First-principles data

According to LAK on r²SCAN geometries, a Zn atom (neighbours O at 1.90, 1.96 and 2.02 Å; nearest metal Zn at 2.79 Å; 1.71 Å from the defect) with the most spin in its sphere at an O vacancy (charge +1; the missing O was bonded to 4 Zn; nearest metals Zn at 1.7 Å, Zn at 2.1 Å, Zn at 2.1 Å, Zn at 2.6 Å and Zn at 3.2 Å) in amorphous Ga-Zn oxide (Ga:Zn = 1:2) (remark: a learned potential made the glass; this form is never the stable one in HSE06) has a s-like net spin within the atom's PAW radius of 0.072 electrons, a p-projected spin density integrated over the atomic PAW sphere of 0.064 electrons and a d-orbital spin population in the atom's PAW sphere of 0.000 electrons.
According to DFT (r2SCAN), a Zn atom (neighbours O at 1.91, 1.97, 2.04 and 2.12 Å; nearest metal Ga at 3.00 Å; 7.98 Å from the defect) at an O vacancy holding one H (charge 0; as H on metal; the missing O was bonded to 3 In and 1 Zn; nearest metals In at 2.1 Å, Zn at 2.3 Å, In at 2.5 Å, In at 2.8 Å and Ga at 3.0 Å) in glassy InGaZnO₄ (remark: a learned potential made the glass; this form is never the stable one in HSE06) has a s-like net spin within the atom's PAW radius of 0.005 electrons, a p-projected spin density integrated over the atomic PAW sphere of 0.005 electrons and a d-orbital spin population in the atom's PAW sphere of 0.002 electrons.